[r²SCAN+rVV10] (101)-oriented alpha-cristobalite SiO2 with 4.9 Q3 Si-OH surface sites per nm², band of the antisymmetric Si-O stretch of O bonded to two Si (one mode per cell) at the reacting site after the step O-SiMe3* + SiCl4 → O-SiCl3* + SiMe3Cl (earlier: SiMe3(NMe2) binds at O-H and loses NMe2 as HNMe2), 1.6 nm² surface cell (remark: not checked against measurements; the product may have lower forms): absolute IR intensity A per cell (E-field perpendicular to the surface) = 380 km/mol
[r²SCAN on r²SCAN+rVV10 geometries] free-standing ZrO2 slab (parent phase: cubic Fm-3m, orientation: (100), cation layers: 6), with 2 adsorbed H2O per face in a 26 Å² surface unit cell (remark: not checked against measurements; the film left that phase as it relaxed, and what it became depends on the search): surface excess energy per unit area relative to the parent crystal and gaseous H2O at 0 K, averaged over both sides = -0.482 J/m^2, energy with respect to the bulk monoclinic (P21/c) phase and isolated H2O at 0 K = 38.2 meV per cation
[PBEsol ΔSCF on r²SCAN geometries] monoclinic hafnium dioxide, Sr(Hf)–V(O) center, charge 0, on the O site with 3 Hf at 2.04 to 2.14 Å, atom: Hf with 6 O at 2.02 to 2.15 Å, 2.3 Å from the defect (remark: such values missed their lab check, which had only other elements; the frozen core may make Hf's shifts 10 to 20% too large): Hf 4f core-level binding energy shift from the defect-free crystal = 0.27 eV
[rev-vdW-DF2] Ga_Ni defect 1.6 Å beneath the Ni/Si-terminated (010) surface of NiSi, b < a < c setting (remark: metastable, as a structure with a displaced host atom lies lower): perpendicular height of gallium measured from the outermost atoms of the clean surface = -1.29 Å, deviation of the gallium atom from the regular lattice position = 0.36 Å, d_min(Ga–Ni) = 2.47 Å, d_min(Ga–Si) = 2.48 Å, Bader charge of the gallium atom = 0.17 e, Δr_max (host atoms) = 0.50 Å
[rev-vdW-DF2] solid Fe(C9H12Br)2 (C9H12Br has SMILES CC(C)(C)[c-]1ccc(Br)c1), molecular crystal, sp. gr. P21/c, Z(primitive) = 4 (remark: this method missed its lab check on differences between like compounds; this functional's sublimation energies depend on the pseudopotentials): static energy of sublimation ΔE_sub, phonons and molecular vibrations excluded = 121.3 kJ mol⁻¹, subl. enthalpy (298 K, ΔE_static − 2RT approximation) = 116.3 kJ mol⁻¹, cohesive energy of the crystal relative to unrelaxed molecules = 123.4 kJ mol⁻¹, molecular relaxation energy (gas-phase minimum minus isolated molecule at its crystal geometry) = -2.1 kJ mol⁻¹
[G0W0@ωB97X-D3(BJ)//ωB97X-D3(BJ)] gaseous SiMe(OH)3, name: trihydroxy(methyl)silane (remark: not checked against measurements): binding energy of occupied level 10, counted from the highest, with levels of like energy grouped = 22.9 eV, binding energy of occupied level 11, counted from the highest, with levels of like energy grouped = 31.3 eV, binding energy of occupied level 12, counted from the highest, with levels of like energy grouped = 32.1 eV
[r²SCAN] an N dangling bond (backed by two Si) with added H near the interface of SiO2 on Si3N4 (model 2), 1.6 Å into the amorphous Si3N4 from interface 2 (remark: one site in one model; shallow levels aren't counted; a lower structure may be missing): thermodynamically stable charge state for all Fermi levels in the gap of amorphous Si3N4 = 0.00 e
[LAK on r²SCAN geometries] Ga-doped Zn2SnO4 (P4122), 6.25% Ga_Zn, 1.5×10²¹ cm⁻³, periodically repeated neutral dopants, site with 6 O neighbors and point symmetry 2, r2SCAN lattice constants of the pristine host, no SOC (remark: not checked against measurements; another form is close in energy, and other methods may prefer it): dopant scattering strength for electrons 1.69 eV from the band edge at scattering vector 0.81 Å⁻¹, as rms matrix element times cell volume = 19 eV Å³
[B3LYP-D4/C-PCM] the aqueous cleavage of the Si-H bond of SiH(SiH3)F-H (a cluster model of silicon) by OH⁻, 3 further explicit waters, etchant at 1 mol/L, associative path (remark: this method missed its lab check; another path, with a much lower barrier, may be taken instead; rough, as its top isn't a saddle): increase in Gibbs energy at 25 °C across the pair of points setting the barrier in ωB97M-V = 45.4 kJ mol⁻¹
[HSE06 on r²SCAN+rVV10 geometries] KNbO3 with the perovskite structure, Cm-symmetry film with 0% equibiaxial strain in the (111) plane (remark: not checked against measurements; functionals give different space groups): calculated E_gap = 3.53 eV
[PBEsol] a single C adatom on Nb(110) (remark: not checked against measurements; the adatom is metastable, as it's lower once it enters or rearranges the surface): ΔE_ads from the free atom (negative = exothermic) = -8.923 eV
[harmonic transition-state theory on optB88-vdW//rev-vdW-DF2] the reaction Rh(CH2CHCH2)(CO)2* → Rh(CH2CHCH2)(CO)* + CO* on Al/Rh-terminated RhAl(110) precovered with 4.0 C2H5 per nm², 1.01 nm² cell (remark: the same calculation in rev-vdW-DF2 missed its lab check on clean surfaces' barriers; may be too fast, as any rise to the separated fragments isn't counted): log₁₀ of the reaction probability per gas-surface collision at 300 °C, without blocking by the layer = 0.0